Simulation summary

compound & symmetry & case & method & remark & result \\
\hline
wet-etch scission of the Si-O linkage of the low-k or silane-monolayer model cluster Si(C(CH3)3)(OH)2-OSiH3 by HF & - & 3 additional explicit H₂O, etchant at 1 mol L⁻¹, alternative pathway (associative) rather than the lowest found & LC-ωPBE-D3(BJ)/SMD//B3LYP-D4 & this method missed its lab check & ΔG‡ at 25 °C (maximum rise in G from the reactants or any prior minimum) 88.2 kJ mol⁻¹ \\
zero-bias MIM junction of FE ZrO2(001) (Pca2_1) with Mo(110) on both sides & - & 8 cation planes thick, bcc Mo strained to fit the film, abrupt single-domain model, polarization counted from cubic fluorite, with 1/2 F added for each outermost cation at its top interface, polarized away from the top interface & RPBE on r2SCAN+rVV10 geometries & not checked against measurements & out-of-plane internal field E_int in the film (positive if parallel to the polarization) -0.1 MV/cm \\
ferroelectric orthorhombic hafnium oxide & - & Sc_Hf–N_O complex, charge +3, spin 1/2, on the O site with 3 Hf at a mean 2.10 Å, about C1 symmetry, nucleus: Hf with 6 O at 2.04 to 2.23 Å and 1 N at 2.30 Å, 2.3 Å from the atom with the most spin & HSE & the electron may be partly the host's own & integrated spin magnetization in the atom's Voronoi volume 0.003 electrons; N_d↑ − N_d↓ in the atom's PAW sphere 0.003 electrons \\
interstitially dissolved B at the Σ5 (310)[001] symmetric tilt GB of fcc Cu & - & one boron atom for every 0.20 nm² of grain boundary, elongated normal to it at 0 K with transverse dimensions constrained, 40-site bicrystal of least width 3.6 Å, boundaries separated by 12 Å, strain based on the clean bicrystal's length, positive values tensile & RPBE & - & normal stress under 18% tensile strain 14.3 GPa; normal stress under 18.75% tensile strain 14.3 GPa \\
bare Co(0001) & - & surface Co atom (bonded to 9 Co, and to C of the adsorbate; level with the adsorbate-free surface's top heavy atom; one of 2 alike) beside intact adsorbed C2H4, coverage 1.19 per nm² & PBEsol ΔSCF on r2SCAN+rVV10 geometries & its calibration, in a metal, may not carry over; about the mean of a spin-split line & Co 2p3/2 core-level binding energy (CLBE, Fermi-level reference, aligned to one measured peak) 778.20 eV \\
ordered Hf0.5Zr0.5O2 & Pc, No. 7 & H_i–W_Hf complex, M_tot = 1 μ_B at q = 0, M_tot = 2 μ_B at q = -1, metastable state at q = 0 & HISS & such barriers missed their lab check, and real ones can be far lower & ΔE_b for electron capture, q = 0 (classical, from potential energy curves along the configuration coordinate) 0.16 eV; non-radiative electron-capture barrier by Marcus theory, starting from charge state 0 0.17 eV \\
antipolar o-HfO2 (001) film (Pbca, freestanding, 6 cation layers thick) & - & 10.0 × 5.2 × 5.0 Å cell setting, bare surfaces, 2 Hf replaced by Y in the 2nd cation layer and 1 O removed from the slab per 52 Å² cell & r2SCAN+rVV10 & not checked against measurements; includes a lasting rearrangement of the host; includes a move of the O vacancy to the surface & dissolution energy of bixbyite Y2O3 with displaced host cations forming monoclinic HfO2 0.042 eV per Y; doping-induced shift of the dopant-side vacuum level relative to the far-side vacuum level -0.53 eV \\
amorphous gallium-zinc oxide (1:5 Ga:Zn) & - & metal with a share of the trapped electrons at interstitial H (charge -1; with two electrons trapped on metals) & r²SCAN & such values missed their lab check; a learned potential made the glass; some sites may ionize in a larger cell; most sites include a lasting rearrangement of the glass; most sites are probably less stable than at charge +1 & magnitude of the ⁷¹Ga quadrupole coupling constant C_Q, averaged over 11 sites where the metal is Ga 22.3 MHz; minimum absolute ⁷¹Ga quadrupolar coupling constant C_Q among 11 sites where that atom is Ga 8.8 MHz; upper end of the range of unsigned ⁷¹Ga quadrupole couplings C_Q at 11 such gallium sites 28.6 MHz; std. dev. (1σ) of abs(C_Q) for ⁷¹Ga over 11 sites where the atom is Ga 5.5 MHz \\
TiSi & Pnma & S migration by the interstitial mechanism, in the fastest direction, along [010], under 1 bar each of H2S and H2, as if the solution stayed dilute and no compound formed & r2SCAN+rVV10 + harmonic transition-state theory on rescaled r2SCAN geometries and vibrations & not checked against measurements & log10 permeability in atoms/(m·s) at 100 °C -41.9; log10 permeability in atoms/(m·s) at 400 °C -14.6; log10 permeability in atoms/(m·s) at 800 °C -1.8 \\
zirconium disilicide & Cmcm, No. 63 & point defect Pd_Si, most stable of the symmetry-inequivalent sites, chemical-potential limits from the pure elements or the onset of spontaneous vacancies, other compounds neglected & PBEsol on r2SCAN geometries & not checked against measurements & solution energy of Pd under Zr-rich conditions, relative to bulk Pd -1.66 eV; solution energy of Pd under Si-rich conditions, relative to bulk Pd -0.52 eV \\
(111)-oriented CuBe surface & Pm-3m, No. 221 & Cu site 1.35 Å under the highest surface atom, stepped slab, 15.4 Å thick, 3.78 × 6.54 Å² cell & r²SCAN & - & q_Bader -1.84 e; shortest Cu-Be interatomic distance 2.259 Å \\
tetragonal (P42/nmc) HfO2 with Na on 6.25% of the cation sites and compensating vacancies on 4.69% of the O sites & - & stress-free, one quasi-random Hf30Na2O61 cell & r2SCAN+rVV10 & not checked against measurements; the tetragonal cell is distorted, and is tetragonal only on average & pseudocubic short-axis length 5.076 Å; median of the three pseudocubic lattice parameters 5.085 Å; longest pseudocubic lattice constant 5.116 Å \\
amorphous indium-gallium oxide (1:2 In:Ga) & - & O atom (bonded to 2 In and 2 Ga; to 2 In and 1 Ga without the defect; 2.43 Å from the defect) at an O vacancy holding one H (charge +1; as H on metal; the missing O was bonded to 1 In and 3 Ga; nearest metals Ga at 1.9 Å, Ga at 1.9 Å, Ga at 2.4 Å, In at 2.7 Å and Ga at 3.2 Å) & r²SCAN & such values missed their lab check; a learned potential made the glass; the sign means little, as η is near 1 & ¹⁷O quadrupole coupling constant (C_Q) 2.60 MHz; η_Q 1 \\
Si0.5Ge0.5(100)-(2×1), with one Cl on each dimer atom & - & F atom (bonded to Si of the surface) of reacted XeF2 (split into Xe (with no bond to the surface), F (on Ge and Si) and F (on Si)), coverage 0.82 per nm² & HSE06 ΔSCF on r2SCAN+rVV10 geometries & its lab check passed, but had no case like this; one random arrangement of the alloy; other products may be lower & binding energy E_b of the fluorine 1s level with respect to the vacuum level of the surface without adsorbates (calibrated to one measured line) 690.66 eV \\
monoclinic ZrO2 & P21/c & Sr on Zr's site, net spin 0 μB at charge 0 and 1 μB at charge -1, in a metastable form at charge -1 & DD-r2SCAN & one charge is never the lowest (negative U); the carrier changes its orbital on the way; one vibration describes it poorly; the host also self-traps holes; from an extrapolated curve; such barriers missed their lab check, and real ones can be far lower & Marcus barrier height for hole trapping at the defect with charge -1 0.18 eV \\
loss of one H atom from adsorbed CH2CHCHC to the surface, forming CHCHCHC* and H*, on Al-terminated Ni2Al3(10-11) & - & - & rev-vdW-DF2 & this method missed its lab check & activation energy from the adsorbed reactant 0.89 eV \\
zinc-blende gallium arsenide & - & point defect Ti_i, charge +2, spin 1, about C3v symmetry, nucleus: Ga with 4 As at 2.44 to 2.46 Å, 6.21 Å from the atom with the most spin, mean of 3 alike & HSE & the isotropic part lacks core polarization & ⁶⁹Ga principal hyperfine coupling constant (smallest in magnitude) 3.03 MHz; ⁶⁹Ga A-tensor eigenvalue of intermediate magnitude 3.14 MHz; largest-magnitude principal value of the ⁶⁹Ga hyperfine tensor 3.45 MHz \\
vacant O site in amorphous In–W–Zn oxide (In:W:Zn = 3:1:2) & - & mean of the values at the individual sites & HISS & a learned potential made the glass; not checked against measurements & minimum single-hop barrier for vacancy migration, q = +2 0.75 eV \\
4H-SiC & P63mc & Ga on Si's site next to N on C's site, 4H polytype, charge 0, on the Si site with 4 C at 1.89 to 1.90 Å and the C site with 4 Si at 1.88 to 1.90 Å & r²SCAN & such values missed their lab check & initial-state Si 2p BE shift vs. the perfect crystal (avg. of 3 atoms, 2.4 Å from defect center) 0.57 eV; initial-state C 1s BE shift vs. the perfect crystal (avg. of 3 atoms, 2.5 Å from defect center) -0.38 eV; initial-state C 1s BE shift vs. the perfect crystal (avg. of 2 atoms, 3.2 Å from defect center) 0.14 eV; initial-state Si 2p BE shift vs. the perfect crystal (avg. of 2 atoms, 3.2 Å from defect center) -0.16 eV; initial-state C 1s BE shift vs. the perfect crystal (avg. of 3 atoms, 3.8 Å from defect center) 0.10 eV; initial-state Si 2p BE shift vs. the perfect crystal (avg. of 3 atoms, 3.9 Å from defect center) -0.14 eV \\
amorphous Si3N4 with 4.3 NH2 and 4.3 NH per nm² & - & etch step (*N)2SiF2 + HF(g) + HF(g) → (*N)SiF3 + *NH + HF(g) (HF breaking the Si-N back bond, with a second HF as the proton's relay; once the site has reacted with 1 HF; the site also has a dative bond to *NH), at the Si that starts bonded to F at 1.64, F at 1.68, N at 1.86, N at 1.96 and N at 1.96 Å, whose 1.86 Å bond breaks, 1.16 nm² cell & r2SCAN+rVV10 & one patch of a glass that a learned potential made; one site of one small amorphous model; the surface is metastable, as it has a lower form & calculated band gap of the thin slab before the reaction step, including surface states 3.72 eV \\
reaction Ru(C2H5)Cp(CO)2* → Ru(C2H5)Cp(CO)* + CO* on Ru(10-15) precovered with 8.9 CO per nm² & - & supercell area of 1.69 nm² & rev-vdW-DF2 & this method missed its lab check on clean surfaces' barriers & activation energy from the adsorbed reactant 0.81 eV \\
interstitial H close to the interface of HfO2 on the Ga-terminated (001) surface of GaAs & - & 2.5 Å into the GaAs from interface 2, the lower cation-terminated (001) face of GaAs against HfO2, bonded to 1 As at charge +1, bonded to 1 Ga at charge -1, Fermi level at the VBM of GaAs, against H2 molecules & HISS & one site in one model; not checked against measurements & E_f (q = +1) 0.29 eV; E_f (q = 0) 1.62 eV \\
wurtzite aluminum nitride & P63mc, No. 186 & H_i–Y_Al complex, charge -1, Cs symmetry, local vibrational mode: the 2nd highest of 3 & r²SCAN & - & mode kinetic energy fraction on the defect H 0.97; vibration angle of the defect's H atom with respect to the c-axis 89 ° \\
gas-phase dissociation MnCp(CO)2(OH2) → MnCp(CO)(OH2) + CO & - & - & r2SCAN-D4//ωB97X-D3(BJ) & not checked against measurements; a ground state's spin is unsure & bond dissociation energy at 0 K 2.18 eV \\